CaMnCl₄ in P2/c, monoclinic was studied in r2SCAN+U+rVV10 (remark: the magnetic order is undecided), where its net magnetic moment equals 0.0 μB per atom. O at an interstitial site in V₄C in I4₁/amd, tetragonal was studied in r²SCAN, where its binding energy of one added O atom equals 3.61 eV, its volume that one added O atom takes up equals 5.7 Å³ and its change of the cell's net moment with one O atom added equals 0.00 μB. In the lab, FeP2 (Pnnm) shows a formation enthalpy of -52.8 kcal/mol (298 K). zuktamrurite (iron diphosphide) was studied in r²SCAN, where its formation energy equals -0.4 eV per atom. Within RPBE, a (101̄1)-oriented surface of LiMg₃Ga₈ in P3m1, trigonal (remark: relaxed again to a volume 9% larger than its try's) is found to have an adsorption energy of H by RPBE of 0.14 eV. The (311) surface of Sc6In2O in Fm-3m was studied in r²SCAN, where its work function equals 3.5 eV. Within r²SCAN, cobalt(IV) oxide (CoO₂) in I4/m, tetragonal is found to have a formation energy of -1.1 eV per atom. Within r2SCAN+rVV10, a (001)-oriented surface of Ba₂CdTe₃ in Pnma, orthorhombic is found to have a surface energy of 0.4 J/m². Within r²SCAN, CaIn2O4 in Fd-3m is found to have a shear modulus of 41 GPa and a Young's modulus of 112 GPa. Within r²SCAN, Sc₁₁Ge₁₀ in I4/mmm, tetragonal is found to have a net magnetic moment of 0.0 μB per atom. Within r²SCAN, ordered Ga₀.₈₇₅Al₀.₁₂₅P in F4̄3m, cubic is found to have a static permittivity that screens a point charge of 11.1. Within r²SCAN, the (210) surface of MnFeGa in Pnma is found to have an adsorption energy of H by r2SCAN of -0.71 eV, an adsorption energy of S by r2SCAN of -2.23 eV and an adsorption energy of H less that of S by r2SCAN of 1.52 eV. ScNiSi in Pnma, orthorhombic (face: (0 1 0)) was studied in r²SCAN, where its surface energy of the lowest termination of (010) equals 2.02 J/m². PrPt4B in P6/mmm was studied in r²SCAN, where its formation energy equals -0.8 eV per atom. Within r²SCAN, the (42-1) surface of Lu2MoO6 in C2/c (atoms: as cut, against: SiC) is found to have a semilocal ionisation energy of 6.41 eV and a semilocal electron affinity of 4.12 eV. KBaTa₂O₆ in Fm3̄m, cubic was studied in r2SCAN+rVV10, where its volume equals 13 Å³ per atom. A (201)-oriented surface of Fe₇Ni₅ in Cmmm, orthorhombic was studied in r²SCAN, where its work function equals 4.9 eV.